At the HSE06 level, a neutral vacancy on the Y sublattice (V_Y) (site 2 of 3) in CS5Y5 [P-1] (33-atom host supercell) shows a N(E) within ~0.4 eV of EF of 0.002 states/eV per atom. According to BEEF-vdW, LaPd2Zn2 [Fmmm] has a N(E) within ~0.4 eV of EF of 0.521 states/eV per atom. At the HSE06 level, Al3Ni4Pd [P4/mmm] shows a N(E) within ~0.4 eV of EF of 0.276 states/eV per atom. At the HSE06 level, B on the N site (B_N) (site 4 of 4) in C2N4Nb5W [P3m1] (1 out of 16) shows a N(E) within ~0.4 eV of EF of 0.276 states/eV per atom. At the r2SCAN level, a neutral Na-on-Ta antisite (Na_Ta) in BaNaO6Ta2 [Cmmm] (30-atom host supercell) shows a N(E) within ~0.4 eV of EF of 0.510 states/eV per atom. According to PBEsol, CoPd2Sb8 [P-1] has a N(E) within ~0.4 eV of EF of 0.433 states/eV per atom. At the HSE03 level, Br on the Se site (Br_Se) in Pd3Se2 [R3] (1 out of 14) shows a N(E) within ~0.4 eV of EF of 0.330 states/eV per atom. At the PBEsol level, CN4Nb2Zr3 [Cm] shows a N(E) within ~0.4 eV of EF of 0.346 states/eV per atom. According to AM05, AuCuAg2 [P4/mmm] has a N(E) within ~0.4 eV of EF of 0.281 states/eV per atom. At the HSE06 level, vanadium on the In site (4-fold site) in In7Pt3 [Im-3m] (1 out of 28) shows a N(E) within ~0.4 eV of EF of 0.240 states/eV per atom, a spin polarisation near the Fermi level of 4.99 % and a largest single-site spin moment (m_max) of 2.744 Bohr magnetons. According to LDA, Ti on the Ir site (Ti_Ir) in rutile IrO2 (1 out of 8) has a N(E) within ~0.4 eV of EF of 0.425 states/eV per atom. According to r2SCAN, Ta on the Zr site (Ta_Zr) in NiPdSnZr [F-43m] (1 out of 8) has a N(E) within ~0.4 eV of EF of 0.454 states/eV per atom.